1. KLiNb₂O₆ in R3: HSE06@PBE calculated band gap 5.98 eV
2. SrCaRuTaO₆ in F4̄3m: PBEsol calculated band gap 0.00 eV